Simulation summary

Formula, Space group, Method, Result
Pb2SO, No. 26, TASK, computed band gap 1.84 eV
BeMg3O4, No. 8, DFT-r2SCAN, volume 10.5 Å³/atom
AgCuTlInSe4, I-4, BEEF-vdW, computed band gap 0.00 eV
RbBrF2, No. 166, vdW-DF3-opt1, lowest optical phonon at the zone centre (negative if imaginary) 72.70 cm⁻¹